Calculated properties

According to WC, MgCo6GaC2 [Fm-3m] (alternating spin-up and spin-down (111) planes) (remark: doubtful: it includes the strain energy of another functional's geometry) has a total energy with respect to the ferromagnetically initialised solution of 1.06 meV per Co atom.

According to LDA (VWN), Pd4Co5 [I4/mmm] (spin polarization neglected) (remark: doubtful: it includes the strain energy of another functional's geometry) has a total energy with respect to the ferromagnetically initialised solution of 266.6 meV per Co atom.

According to DFT (LDA), CoAg [R-3m] (alternating spin-up and spin-down (10-11) planes) (remark: doubtful: it includes the strain energy of another functional's geometry) has a total energy with respect to the ferromagnetically initialised solution of 149.4 meV per Co atom.

According to SCAN, CdCoF5 [Immm] (alternating spin-up and spin-down (001) planes) (remark: doubtful: it includes the strain energy of another functional's geometry) has a total energy with respect to the ferromagnetically initialised solution of -11.29 meV per Co atom.

At the DFT (r2SCAN) level, CoPt4 [I4/mmm] (no spin) (remark: doubtful: it includes the strain energy of another functional's geometry) shows a total energy with respect to the ferromagnetically initialised solution of 713.3 meV per Co atom.

According to GAM, PbCoS2 [P4/nmm] (spin polarization neglected) (remark: doubtful: it includes the strain energy of another functional's geometry) has a total energy with respect to the ferromagnetically initialised solution of 20.44 meV per Co atom.

According to SOGGA11, CoGaB2O6 [R-3] (spin polarization neglected) (remark: doubtful: it includes the strain energy of another functional's geometry) has a total energy with respect to the ferromagnetically initialised solution of -799.1 meV per Co atom.

At the DFT (r2SCAN) level, CoZr4N5 [I4/m] (alternating spin-up and spin-down (001) planes) (remark: doubtful) shows a total energy with respect to the ferromagnetically initialised solution of 33.66 meV per Co atom.

According to DFT (r2SCAN), Ta2Co6B [Fm-3m] (spin polarization neglected) (remark: doubtful: it includes the strain energy of another functional's geometry) has a total energy with respect to the ferromagnetically initialised solution of 13.11 meV per Co atom.

According to DFT (LDA), CoAu3In3Sn [Pmm2] (no spin) (remark: doubtful: it includes the strain energy of another functional's geometry) has a total energy with respect to the ferromagnetically initialised solution of 4.21 meV per Co atom.

At the MS-PBEl level, CoAl6 [R-3m] (no spin) (remark: doubtful: it includes the strain energy of another functional's geometry) shows a total energy with respect to the ferromagnetically initialised solution of 56.49 meV per Co atom.

According to DFT (PBEsol), CoSnF6 [I4/m] (spins alternating (001) planes) (remark: doubtful: the run may have ended in a false, metastable or unconverged electronic or spin state) has a total energy with respect to the ferromagnetically initialised solution of -10.89 meV per Co atom.

According to hybrid DFT (HSE06), TaCo4Au [F-43m] (spin polarization neglected) (remark: doubtful: it includes the strain energy of another functional's geometry) has a total energy with respect to the ferromagnetically initialised solution of 830.0 meV per Co atom.

At the hybrid DFT (HSE06) level, NbCo4B2 [Cmmm] (spin polarization neglected) (remark: doubtful: it includes the strain energy of another functional's geometry) shows a total energy with respect to the ferromagnetically initialised solution of 536.1 meV per Co atom.

At the RPA@PBEsol level, Co3Al2Si [P4/mmm] (spin polarization neglected) (remark: doubtful: it includes the strain energy of another functional's geometry) shows a total energy with respect to the ferromagnetically initialised solution of 29.67 meV per Co atom.

According to DFT (PBEsol), RbCoBiCl6 [P312] (no spin) has a total energy with respect to the ferromagnetically initialised solution of 566.8 meV per Co atom.

According to HSE12, Co8BC3 [C2/m] (alternating spin-up and spin-down (010) planes) (remark: doubtful: it includes the strain energy of another functional's geometry) has a total energy with respect to the ferromagnetically initialised solution of -27.42 meV per Co atom.

According to DFT (LDA), Co3Pt5 [Cmmm] (spin polarization neglected) (remark: doubtful: it includes the strain energy of another functional's geometry) has a total energy with respect to the ferromagnetically initialised solution of 152.2 meV per Co atom.

According to r²SCAN-L, Hf2CoIn [P4/mmm] (alternating spin-up and spin-down (001) planes) (remark: doubtful: it includes the strain energy of another functional's geometry) has a total energy with respect to the ferromagnetically initialised solution of -4.15 meV per Co atom.

At the PBEsol+SOC level, BaYCo2O5 [P4/mmm] (alternating spin-up and spin-down (001) planes) (remark: doubtful: it includes the strain energy of another functional's geometry) shows a total energy with respect to the ferromagnetically initialised solution of -42.13 meV per Co atom.

According to MS-B86bl, Ta3NbCo8Ga4 [Pm-3m] (alternating spin-up and spin-down (110) planes) (remark: doubtful: it includes the strain energy of another functional's geometry) has a total energy with respect to the ferromagnetically initialised solution of 164.3 meV per Co atom.

According to hybrid DFT (HSE06), Sc5Co4Sb [P4/mmm] (spin polarization neglected) (remark: doubtful: it includes the strain energy of another functional's geometry) has a total energy with respect to the ferromagnetically initialised solution of 465.1 meV per Co atom.

According to DFT (LDA), Co2Pt [C2/m] (spin polarization neglected) (remark: doubtful: it includes the strain energy of another functional's geometry) has a total energy with respect to the ferromagnetically initialised solution of 124.2 meV per Co atom.

At the DFT (r2SCAN) level, Co4Pd3 [C2/m] (spin polarization neglected) (remark: doubtful: it includes the strain energy of another functional's geometry) shows a total energy with respect to the ferromagnetically initialised solution of 716.3 meV per Co atom.